[Stillinger-Weber (force field)] Cd3Zn3SeTe5 (P3m1, No. 156), +2% uniaxial strain along [0001] (remark: without LO-TO splitting): highest optical phonon frequency at Γ = 288 cm-1